First-principles data

crystal	symmetry	functional	net moment [μB per atom]
monoclinic Tl2HfTe3	P21/m	r2SCAN	0.00
tetragonal KAlTe2	I4/mcm	r2SCAN	0.00